Simulation summary

compound & symmetry & case & method & remark & result \\
\hline
Pr$_2$O$_2$(CN$_2$) & P$\bar{3}$m1 & at 300 kelvin & r2SCAN & - & κ$_{lat}$ 8.8 W/m-K; isotopically pure κ$_{ph}$ 8.9 W/m-K; phonon thermal conductivity for a grain size of 100 nm 6.3 W/m-K; phononic thermal diffusivity 4.6 mm²/s; C$_V$ 1.91 MJ/(m³ K); heat-capacity-weighted anharmonic linewidth-to-frequency ratio in percent 2.5 \\
InBS$_2$ & R$\bar{3}$m & at 300 kelvin & r2SCAN & - & lattice thermal conductivity (κ$_l$) along [100] 0.91 W/m-K; lattice thermal conductivity along the b axis 0.91 W/m-K; lattice thermal conductivity along the c axis 0.24 W/m-K \\
beta-Ta$_3$Ge & - & at 300 kelvin & r2SCAN & metallic, and in good metals electrons carry most of the heat; the lattice part leaves out scattering by electrons, so may be too high & κ$_{lat}$ 7.1 W/m-K; isotopically pure κ$_{ph}$ 7.1 W/m-K; phonon thermal conductivity for a grain size of 100 nm 4.0 W/m-K; phononic thermal diffusivity 3.1 mm²/s; C$_V$ 2.27 MJ/(m³ K); heat-capacity-weighted anharmonic linewidth-to-frequency ratio in percent 0.52 \\
SrMnGe & P4/nmm & at 600 kelvin & r2SCAN+rVV10 & - & lattice thermal conductivity (κ$_l$) along [100] 3.6 W/m-K; lattice thermal conductivity along the b axis 3.6 W/m-K; lattice thermal conductivity along the c axis 2.0 W/m-K \\
BaPt(BO3)2 & R-3 & at 300 K & r2SCAN & - & κ$_{lat}$ 7.4 W/m-K; isotopically pure κ$_{ph}$ 7.4 W/m-K; phonon thermal conductivity for a grain size of 100 nm 4.6 W/m-K; phononic thermal diffusivity 3.5 mm²/s; C$_V$ 2.11 MJ/(m³ K); heat-capacity-weighted anharmonic linewidth-to-frequency ratio in percent 1.4 \\
spinel zinc rhodium oxide & - & at 300 kelvin & r2SCAN & - & κ$_{lat}$ 53 W/m-K; isotopically pure κ$_{ph}$ 55 W/m-K; phonon thermal conductivity for a grain size of 100 nm 21 W/m-K; phononic thermal diffusivity 19 mm²/s; C$_V$ 2.78 MJ/(m³ K); heat-capacity-weighted anharmonic linewidth-to-frequency ratio in percent 0.34 \\
γ-TiCu & P4/nmm & at 600 kelvin & r2SCAN & metallic, and in good metals electrons carry most of the heat; by r2SCAN, their part is 39 W/(m K) at 300 K; the lattice part leaves out scattering by electrons, so may be too high & κ$_{lat}$ 5.2 W/m-K; isotopically pure κ$_{ph}$ 5.2 W/m-K; phonon thermal conductivity for a grain size of 100 nm 4.3 W/m-K; phononic thermal diffusivity 1.8 mm²/s; C$_V$ 2.88 MJ/(m³ K); heat-capacity-weighted anharmonic linewidth-to-frequency ratio in percent 2.5 \\
LiMn$_4$O$_8$ & P2$_1$2$_1$2$_1$ & at 300 kelvin & r2SCAN+U & - & κ$_{lat}$ 14 W/m-K; isotopically pure κ$_{ph}$ 14 W/m-K; phonon thermal conductivity for a grain size of 100 nm 6.6 W/m-K; phononic thermal diffusivity 5.0 mm²/s; C$_V$ 2.78 MJ/(m³ K); heat-capacity-weighted anharmonic linewidth-to-frequency ratio in percent 0.95 \\